Simulation summary

According to PBEsol at r2SCAN's lattice, the complex formed by a vacant Si site and a H interstitial in zincblende SiGe (F-43m) (ordered alloy, q = +1, C3v) (remark: the cell may be too small) has a defect bond length d_H-Ge from a single-k-point calculation in the 64-site supercell of 1.558 Å. At the HSE level, In on Ge's site next to interstitial H in diamond-cubic Ge (Fd-3m) (at the measured lattice, charge 0, Cs symmetry) (remark: the cell may be too small) shows a defect bond length d_H-Ge from a single-k-point calculation in the 64-site supercell of 1.567 Å.